First-principles data

TiTeSe$_{2}$S$_{2}$ in P$\bar{1}$, No. 2, lattice parameters set to HfTeSe$_{2}$S$_{2}$ values by HSE06+D3(BJ) → theoretical smallest valence-to-conduction band gap at the same k-point 0.606 eV
In$_{5}$GaAs$_{3}$PSb$_{2}$ in P1, No. 1, ε$_{biax}$ = +2.4% in the (010) plane, all other strains zero by r²SCAN (remark: without LO-TO splitting) → maximum zone-center phonon frequency (no LO-TO splitting) 283 cm^-1
Ti3In3Al2 in P-62m by LDA → volume 18 Å^3/atom
Au$_{4}$Se$_{4}$BrCl$_{3}$ in P1, No. 1 by rVV10 → ΔH$_{f}$ -0.2 eV atom⁻¹
In$_{4}$Al$_{2}$PSb$_{5}$ in P3m1, No. 156, (0001) in-plane biaxial strain of -3% by r2SCAN+SOC → strain energy 19.73 meV per atom, half-trace of the in-plane stress tensor (compression negative) -3.469 GPa
rubidium sodium lithium telluride (Rb$_{2}$NaLiTe$_{2}$) in P$\bar{4}$m2, No. 115 by LDA → theoretical band-gap energy 2.0 eV
titanium aluminum nitride (TiAlN$_{2}$) in I4$_{1}$/amd, No. 141 by PBEsol (remark: without LO-TO splitting) → maximum zone-center phonon frequency (no LO-TO splitting) 654 cm^-1
intermetallic TiMoPtNi in Pmmm, No. 47 by PET-OMat-S (machine-learned potential) → minimum optical phonon frequency ω$_{min}$ at the Γ point (imaginary modes negative) 108.2 cm^-1
Mg2LaZn2 in I4/mmm by r²SCAN (remark: without LO-TO splitting) → maximum zone-center phonon frequency (no LO-TO splitting) 263 cm^-1
aluminum sulfide (AlS) in P6$_{3}$/mmc, No. 194, at a pressure of 3 GPa by r2SCAN+D3(BJ) → theoretical smallest valence-to-conduction band gap at the same k-point 2.598 eV
potassium bismuth oxide (KBiO$_{2}$) in C2/c, No. 15, ε$_{biax}$ = +3% in the (010) plane, all other strains zero by r²SCAN → minimum optical phonon frequency ω$_{min}$ at the Γ point (imaginary modes negative) 65.68 cm^-1, mean electronic dielectric constant ε$_{∞}$ 3.823, mean long-wavelength refractive index 1.955
barium silver germanide (BaAg$_{2}$Ge$_{2}$) in I4/mmm, No. 139 by PET-OMAD-S (machine-learned potential) → minimum optical phonon frequency ω$_{min}$ at the Γ point (imaginary modes negative) 44.17 cm^-1
wurtzite-kesterite Ag$_{2}$ZnSnS$_{4}$ by HISS+SOC → theoretical smallest valence-to-conduction band gap at the same k-point 2.434 eV
YFI$_{2}$ in P6$_{3}$/mmc, No. 194 by HSE06+BSE → binding energy E$_{bind}$ of the lowest momentum-direct exciton 0.512 eV, first bright exciton energy E$_{X}$ 3.101 eV, refractive index at λ = 589 nm from the Bethe–Salpeter equation 2.300
BaSrCa$_{2}$O$_{2}$Te$_{2}$ in P3m1, No. 156, (0001) in-plane biaxial strain of +3.6% by r²SCAN → static k value 21
MgCd3S4 in P-43m, -1.6% biaxial strain in the (001) plane by MS2 → theoretical smallest valence-to-conduction band gap at the same k-point 2.008 eV
GaAlB2N4 in Pm by r2SCAN-L → hole effective mass m$_{h}$* harmonically averaged over directions 0.766 m_e
sodium zirconium bismuth telluride (NaZr$_{2}$BiTe$_{2}$) in R$\bar{3}$m, No. 166, at a pressure of 4.5 GPa by r²SCAN → electronic DOS in a window of about ±0.2 eV centered on the Fermi energy 0.376 states/eV per atom
yttrium palladium germanide (Y$_{2}$PdGe) in Amm2, No. 38 by MACE-MPA-0 (machine-learned potential) → isotropic shear modulus μ (Hill approximation) 33.10 GPa, modulus of elasticity (Hill average) 86.65 GPa, Poisson's ratio (Hill) 0.309, longitudinal sound velocity v$_{l}$ (polycrystalline) 4.326 km/s, isotropic aggregate V$_{S}$ 2.274 km/s, elastic Debye temperature θ$_{D}$ 265.6 K
AlB$_{4}$N$_{3}$P$_{2}$ in R3m, No. 160 by r²SCAN → minimum optical phonon frequency ω$_{min}$ at the Γ point (imaginary modes negative) 162.0 cm^-1
yttrium scandium gallium nitride (Y$_{2}$ScGaN$_{4}$) in Pmmm, No. 47 by HSE06 → ΔH$_{f}$ -1.3 eV atom⁻¹
intermetallic BaIr in R$\bar{3}$m, No. 166 by HSE06 (remark: doubtful) → magnetic moment per atom 0.4 Bohr magnetons per atom
intermetallic MnPtCu$_{2}$ in I4/mmm, No. 139 by r²SCAN → unit-cell edge length a 3.740 Å, c-axis length 7.574 Å, crystal density 11.82 g cm⁻³, average nearest-neighbor distance ⟨d$_{NN}$⟩ 2.644 Å, distance from copper to the closest atom in its first coordination shell 2.644 Å, first-shell Cu bond distance (max.) 2.661 Å
epsilon-Fe2N-type V$_{2}$C by rSCAN → electronic DOS in a window of about ±0.2 eV centered on the Fermi energy 0.486 states/eV per atom